Relaxed structures from a DFT study of a Si vacancy near the interface of pseudomorphic Si0.5Ge0.5 on Si(001)

They can include metastable forms and reference structures, such as a clean host or a free molecule. Learned potentials proposed many of the starting structures, and made any amorphous part.

A periodic cell (Ge120Si359, charge -2), relaxed in HSE06:
479
Lattice="12.174 12.174 0 -12.174 12.174 0 0 0 33.1968" pbc="T T T"
Si -0.553 13.989 0.648
Si -0.569 1.828 0.66
Ge -1.813 5.482 0.655
Ge 1.861 6.685 0.691
Si -6.697 7.973 0.682
Si 5.481 7.977 0.669
Ge -3.041 9.17 0.69
Ge 9.126 9.168 0.689
Ge 0.658 10.316 0.672
Si -7.893 11.579 0.719
Si 4.287 11.578 0.709
Ge -4.248 12.774 0.678
Ge 7.921 12.775 0.676
Si -9.109 15.216 0.707
Si 3.057 15.197 0.722
Si -5.491 16.446 0.658
Si 6.683 16.444 0.66
Ge -1.821 17.649 0.656
Ge 1.845 18.845 0.712
Ge 0.637 22.489 0.691
Ge -6.091 6.113 2.044
Ge 6.082 6.119 2.038
Ge -1.167 3.635 2.089
Si 2.426 4.827 2.094
Ge -2.375 7.325 2.122
Si 1.245 8.503 2.107
Si -7.271 9.77 2.09
Si 4.905 9.77 2.083
Si -3.685 10.966 2.118
Si 8.487 10.967 2.116
Ge -12.138 12.203 2.1
Ge 0.044 12.194 2.094
Si -8.509 13.397 2.094
Si 3.664 13.382 2.1
Ge -4.917 14.631 2.096
Ge 7.257 14.629 2.098
Ge -1.16 15.799 2.078
Si 2.421 16.989 2.105
Ge -2.38 19.496 2.12
Si 1.236 20.674 2.118
Ge -3.04 3.048 3.513
Si 0.638 4.267 3.508
Ge 4.238 5.482 3.49
Ge -4.266 6.735 3.52
Si -0.521 7.886 3.507
Ge -9.11 9.156 3.503
Ge 3.069 9.157 3.5
Si -5.483 10.368 3.505
Si 6.69 10.369 3.503
Ge -1.843 11.56 3.497
Ge 10.325 11.563 3.499
Si -10.298 12.8 3.502
Si 1.875 12.792 3.506
Si -6.722 13.969 3.509
Si 5.451 13.967 3.511
Ge -3.035 15.217 3.507
Si 0.633 16.433 3.514
Ge 4.237 17.651 3.494
Ge -4.269 18.909 3.519
Si -0.53 20.056 3.513
Ge 1.228 2.435 4.936
Si 0.031 6.07 4.879
Si 3.651 7.31 4.894
Si -4.885 8.568 4.891
Si 7.288 8.568 4.89
Ge -1.173 9.703 4.899
Si -9.701 11.015 4.896
Si 2.473 11.009 4.899
Si -6.09 12.175 4.894
Si 6.084 12.174 4.895
Ge 1.227 14.603 4.938
Ge -7.309 15.796 4.936
Ge 4.865 15.793 4.94
Si 0.028 18.24 4.881
Si 3.65 19.482 4.895
Ge -1.177 21.879 4.9
Ge -3.674 4.876 4.961
Ge -2.445 13.387 4.985
Ge 9.727 13.39 4.987
Ge -3.673 17.048 4.956
Ge -1.774 5.481 6.344
Ge 1.848 6.664 6.309
Ge -6.698 7.906 6.287
Ge 5.476 7.907 6.287
Ge -3.048 9.092 6.319
Ge 0.65 10.426 6.333
Si -7.905 11.602 6.273
Si 4.27 11.601 6.275
Si -4.324 12.794 6.324
Si 7.848 12.794 6.325
Si -5.485 16.393 6.35
Ge -1.777 17.653 6.344
Ge 1.846 18.836 6.309
Ge -3.05 21.267 6.319
Ge 0.649 22.602 6.329
Si -0.595 1.82 6.372
Si 3.039 3.06 6.363
Si -0.596 13.991 6.374
Si 3.038 15.231 6.365
Si 6.687 16.394 6.353
Si -1.182 3.628 7.725
Si 2.463 4.851 7.748
Ge 1.201 8.526 7.737
Ge -7.324 9.781 7.698
Ge 4.85 9.78 7.7
Ge -3.625 10.99 7.722
Ge 8.548 10.99 7.722
Ge -8.519 13.392 7.744
Ge 3.655 13.39 7.747
Si -4.915 14.588 7.716
Si 7.259 14.589 7.717
Si -1.182 15.8 7.724
Si 2.463 17.025 7.748
Ge 1.201 20.701 7.734
Si 0.007 0.044 7.784
Si -2.456 7.279 7.758
Si 0.007 12.216 7.787
Ge -6.093 18.225 7.752
Ge 6.08 18.226 7.754
Si -2.457 19.453 7.756
Si -4.255 6.694 9.127
Si -1.795 11.549 9.143
Si 10.379 11.551 9.142
Si -6.693 14.041 9.149
Ge -3.048 15.189 9.078
Ge 9.125 15.19 9.08
Si -4.255 18.868 9.125
Ge 0.628 4.239 9.161
Si 4.242 5.441 9.155
Ge -0.651 7.903 9.185
Ge -9.142 9.154 9.181
Ge 3.032 9.152 9.184
Ge -5.477 10.371 9.153
Ge 6.697 10.371 9.153
Si -10.358 12.797 9.163
Si 1.816 12.795 9.167
Si 5.482 14.041 9.151
Ge 0.628 16.413 9.161
Si 4.242 17.617 9.155
Ge -0.651 20.079 9.182
Ge -3.666 4.87 10.524
Si -9.781 11 10.539
Si 2.394 10.997 10.544
Si -7.349 15.812 10.543
Si 4.827 15.814 10.542
Ge -3.665 17.043 10.52
Si 1.261 2.414 10.579
Si 0.029 6.075 10.569
Ge 3.653 7.259 10.589
Ge -4.868 8.497 10.571
Ge 7.307 8.497 10.569
Si -1.267 9.754 10.558
Ge -6.074 12.238 10.583
Ge 6.102 12.238 10.583
Ge -2.442 13.356 10.555
Ge 9.732 13.355 10.556
Si 1.262 14.59 10.579
Si 0.031 18.251 10.567
Ge 3.654 19.437 10.587
Si -1.267 21.929 10.556
Ge 0.576 10.359 11.947
Ge 0.576 22.538 11.943
Ge -0.577 1.803 11.98
Si 3.044 3.046 11.97
Ge -1.81 5.49 11.956
Si 1.813 6.629 11.979
Si -6.692 7.883 11.98
Si 5.484 7.881 11.978
Si -3.057 9.185 11.966
Si 9.117 9.187 11.965
Ge -7.971 11.604 11.96
Ge 4.207 11.603 11.961
Si -4.245 12.794 12.018
Si 7.93 12.793 12.019
Ge -0.576 13.979 11.978
Si 3.047 15.223 11.968
Ge -5.516 16.393 11.962
Ge 6.657 16.396 11.967
Ge -1.81 17.668 11.952
Si 1.814 18.81 11.976
Ge -1.227 3.65 13.423
Si 2.42 4.84 13.38
Ge 6.046 6.073 13.425
Ge -2.495 7.341 13.376
Ge 1.203 8.474 13.356
Ge -7.304 9.726 13.354
Ge 4.876 9.723 13.352
Si -3.625 10.98 13.365
Si 8.549 10.98 13.368
Si -0.026 12.149 13.396
Si 12.144 12.148 13.4
Si -8.544 13.429 13.368
Si 3.638 13.433 13.363
Si -4.853 14.594 13.387
Si 7.324 14.595 13.389
Ge -1.226 15.829 13.419
Si 2.426 17.021 13.374
Ge 6.041 18.251 13.43
Ge -2.494 19.517 13.374
Ge 1.204 20.657 13.35
Si 0.623 4.262 14.783
Si 4.199 5.444 14.809
Si -4.279 6.661 14.807
Ge -0.648 7.933 14.828
Ge 3.051 9.068 14.809
Ge -5.452 10.377 14.782
Ge 6.723 10.376 14.785
Si -1.83 11.554 14.767
Si 10.342 11.555 14.774
Ge -10.365 12.784 14.766
Ge 1.818 12.787 14.755
Ge -6.707 14 14.788
Ge 5.472 14.004 14.79
Si -3.087 15.237 14.79
Si 9.087 15.232 14.796
Si 0.628 16.449 14.771
Si 4.193 17.629 14.818
Si -4.279 18.836 14.804
Ge -0.647 20.124 14.82
Ge 3.043 21.251 14.815
Ge 1.191 2.452 16.224
Si -3.673 4.859 16.183
Ge -0.013 6.047 16.226
Si 3.638 7.238 16.216
Ge -4.878 8.492 16.21
Ge 7.301 8.489 16.212
Si -1.247 9.783 16.201
Ge -9.763 10.944 16.235
Ge 2.431 10.946 16.216
Si -6.11 12.172 16.212
Si 6.071 12.175 16.213
Ge -2.466 13.388 16.17
Ge 9.704 13.385 16.182
Ge 1.207 14.64 16.202
Si -7.329 15.836 16.192
Si 4.853 15.844 16.192
Si -3.673 17.035 16.181
Ge -0.004 18.241 16.209
Si 3.623 19.425 16.228
Si -1.253 21.959 16.211
Si -5.501 16.436 17.547
Si -0.65 1.814 17.62
Si -1.878 5.424 17.603
Si 1.83 6.681 17.606
Si -6.743 7.892 17.589
Si 5.437 7.885 17.587
Si -3.034 9.136 17.586
Si 9.135 9.141 17.599
Si 0.565 10.348 17.584
Si -7.907 11.565 17.598
Si 4.276 11.564 17.595
Si -4.302 12.768 17.579
Si 7.871 12.767 17.593
Si -0.635 14.003 17.586
Si -9.116 15.219 17.592
Si 3.064 15.23 17.584
Si 6.681 16.44 17.555
Si -1.867 17.631 17.576
Si 1.809 18.884 17.626
Si 0.543 22.528 17.615
Si -2.44 7.293 18.93
Si 1.2 8.52 18.935
Si 4.862 9.727 18.945
Si -3.676 10.95 18.943
Si -0.021 12.18 18.939
Si 3.65 13.397 18.938
Si -4.896 14.609 18.923
Si 7.281 14.614 18.932
Si -1.245 15.82 18.943
Si 2.43 17.043 18.949
Si -6.104 18.241 18.938
Si 6.073 18.252 18.938
Si -2.445 19.469 18.938
Si -1.28 3.608 18.998
Si 2.419 4.848 18.962
Si -7.339 9.726 18.95
Si 8.489 10.949 18.963
Si 12.111 12.164 18.993
Si -8.54 13.385 18.953
Si 1.146 20.706 18.987
Si 0.577 4.236 20.313
Si 4.247 5.465 20.307
Si -4.269 6.69 20.289
Si -0.618 7.894 20.296
Si 3.024 9.132 20.293
Si -5.501 10.332 20.302
Si 6.675 10.332 20.327
Si -1.845 11.562 20.298
Si -10.381 12.777 20.309
Si 1.815 12.785 20.286
Si -6.712 14 20.302
Si 5.469 14.005 20.296
Si -3.071 15.209 20.295
Si 0.593 16.435 20.291
Si 4.252 17.652 20.308
Si -4.276 18.864 20.285
Si 2.997 21.315 20.315
Si 10.281 11.551 20.373
Si 9.072 15.142 20.377
Si -0.69 20.11 20.375
Si 3.643 7.301 21.648
Si -1.224 9.73 21.648
Si 2.425 10.963 21.646
Si 1.21 14.61 21.649
Si -3.667 17.039 21.648
Si 1.159 2.406 21.684
Si -3.667 4.865 21.655
Si -0.009 6.076 21.664
Si -4.878 8.511 21.657
Si 7.306 8.494 21.668
Si -9.808 10.954 21.685
Si -6.115 12.165 21.656
Si 6.075 12.191 21.662
Si -2.454 13.386 21.656
Si -7.326 15.816 21.67
Si 4.865 15.829 21.66
Si -0.016 18.255 21.657
Si 3.633 19.483 21.657
Si 9.593 13.291 21.806
Si -1.393 21.909 21.795
Si -0.682 1.777 23.045
Si 3.007 3.031 23.016
Si -1.835 5.466 23.015
Si 1.826 6.696 23.006
Si -6.708 7.916 23.013
Si 5.462 7.932 22.994
Si -3.046 9.123 23.009
Si 0.61 10.343 22.999
Si 4.26 11.545 22.991
Si -7.955 11.564 23.014
Si -4.282 12.774 23.012
Si -0.616 13.994 23.006
Si 3.04 15.212 23.012
Si -5.492 16.44 23.016
Si 6.691 16.442 23.016
Si -1.836 17.642 23.009
Si 1.809 18.872 23.017
Si 0.515 22.523 23.043
Si 8.901 9.211 23.247
Si 7.775 12.577 23.25
Si 5.183 9.846 24.339
Si -2.456 19.469 24.349
Si -1.235 3.64 24.379
Si 2.435 4.873 24.368
Si -6.081 6.096 24.369
Si 6.101 6.111 24.36
Si -2.4 7.31 24.369
Si 1.317 8.555 24.361
Si -7.318 9.743 24.366
Si -3.652 10.953 24.366
Si 11.973 12.111 24.439
Si 0.01 12.171 24.36
Si -8.591 13.374 24.379
Si 3.681 13.386 24.354
Si -4.891 14.603 24.366
Si 7.287 14.604 24.351
Si -1.224 15.819 24.363
Si 2.435 17.045 24.364
Si 1.186 20.697 24.375
Si 7.603 10.655 25.043
Si 3.236 9.196 25.64
Si 0.606 4.263 25.718
Si 4.276 5.489 25.708
Si -4.238 6.698 25.723
Si -0.543 7.934 25.706
Si -5.482 10.347 25.72
Si 10.029 11.461 25.746
Si -1.817 11.563 25.718
Si -10.454 12.755 25.718
Si 1.851 12.786 25.704
Si -6.732 13.993 25.715
Si 5.497 14.009 25.735
Si -3.051 15.207 25.721
Si 9.116 15.192 25.731
Si 0.606 16.439 25.722
Si 4.265 17.658 25.724
Si -4.242 18.873 25.738
Si -0.641 20.096 25.731
Si 3.026 21.309 25.718
Si 7.435 8.723 26.838
Si 6.314 12.092 26.835
Si 3.717 7.354 27.034
Si 2.522 10.96 27.032
Si 1.219 2.439 27.078
Si -3.637 4.863 27.077
Si 0.032 6.104 27.073
Si -4.855 8.524 27.076
Si -1.18 9.745 27.071
Si -9.746 10.966 27.075
Si -6.087 12.178 27.073
Si -2.424 13.388 27.078
Si 9.755 13.373 27.097
Si 1.236 14.612 27.067
Si -7.295 15.835 27.07
Si 4.879 15.833 27.076
Si -3.647 17.036 27.076
Si -0.002 18.271 27.077
Si 3.651 19.486 27.072
Si -1.221 21.938 27.095
Si 5.611 8.007 28.277
Si 4.431 11.567 28.279
Si -0.596 1.836 28.437
Si 3.055 3.053 28.424
Si -1.804 5.487 28.428
Si 1.881 6.73 28.402
Si -6.69 7.912 28.426
Si -3.021 9.14 28.428
Si 0.677 10.361 28.395
Si -7.913 11.573 28.426
Si -4.258 12.788 28.43
Si 7.908 12.805 28.418
Si -0.587 14.001 28.427
Si 3.063 15.222 28.43
Si -5.466 16.436 28.432
Si 6.707 16.437 28.439
Si -1.821 17.648 28.438
Si 1.83 18.874 28.436
Si -3.037 21.287 28.422
Si 0.618 22.526 28.433
Si 6.123 6.154 29.707
Si 4.926 9.753 29.702
Si 3.733 13.36 29.707
Si -1.193 3.663 29.793
Si 2.467 4.898 29.769
Si -6.082 6.088 29.789
Si -2.425 7.309 29.786
Si 1.252 8.542 29.77
Si -7.297 9.742 29.776
Si -3.636 10.967 29.788
Si 8.536 10.967 29.762
Si -12.149 12.184 29.792
Si 0.052 12.174 29.769
Si -8.514 13.401 29.786
Si -4.866 14.61 29.797
Si 7.315 14.609 29.8
Si -1.198 15.823 29.791
Si 2.452 17.048 29.791
Si -2.432 19.478 29.792
Si 1.23 20.709 29.793
Si -3.026 3.048 31.145
Si 0.647 4.274 31.135
Si 4.306 5.521 31.108
Si -4.26 6.703 31.147
Si -0.585 7.929 31.121
Si -9.112 9.136 31.15
Si 3.104 9.151 31.096
Si -5.475 10.355 31.137
Si 6.708 10.357 31.117
Si -1.787 11.577 31.123
Si 10.361 11.576 31.128
Si 1.903 12.774 31.108
Si 5.482 14.007 31.147
Si -3.029 15.212 31.145
Si 0.635 16.428 31.147
Si -4.263 18.872 31.137
Si -0.601 20.091 31.136
Si -10.325 12.787 31.161
Si -6.697 14.009 31.155
Si 4.272 17.658 31.162
Si 1.255 2.45 32.514
Si -3.674 4.861 32.493
Si 0.027 6.104 32.468
Si 3.697 7.338 32.48
Si -4.883 8.53 32.5
Si 7.291 8.532 32.486
Si -1.198 9.751 32.476
Si -9.686 10.964 32.518
Si 2.51 10.959 32.488
Si -6.106 12.17 32.501
Si 6.073 12.165 32.489
Si -2.384 13.394 32.498
Si 9.784 13.401 32.5
Si 1.276 14.595 32.493
Si 4.856 15.821 32.523
Si -7.308 15.852 32.498
Si -3.681 17.032 32.486
Si 0.02 18.266 32.476
Si 3.682 19.497 32.514
Si -1.208 21.926 32.48
